The (100) surface of Cu4Te5Se (Pmmn) was studied in r2SCAN meta-GGA, where its workfunction equals 5.05 eV. The (103) face of Pt2PbSb (platinum lead antimonide) (Pmmn) was studied in DFT (PBEsol), where its workfunction equals 4.41 eV. The (010) face of NaY2S3 (sodium yttrium sulfide) (Immm) was studied in r2SCAN meta-GGA, where its workfunction equals 2.14 eV. Within r2SCAN+rVV10, the (001) surface of Ta2Se (P4/nmm) is found to have a workfunction of 3.75 eV.